Computed values

## Zr3WCo2Si3 (space group Amm2)
PW91 results
average DOS within approximately ±0.4 eV of the Fermi level: 0.577 states/eV per atom

## Hf₆Co₃NiSi₆ (hafnium cobalt nickel silicide) (space group #8)
LDA results
average DOS within approximately ±0.4 eV of the Fermi level: 0.685 states/eV per atom

## AlB₂N₂P (space group #44), neutral P vacancy, 30-atom host supercell
revTPSS results
average DOS within approximately ±0.4 eV of the Fermi level: 0.119 states/eV per atom

## A15 SnNb₃, neutral Sn-on-Nb antisite defect, 32-atom host supercell
r2SCAN results
average DOS within approximately ±0.4 eV of the Fermi level: 0.760 states/eV per atom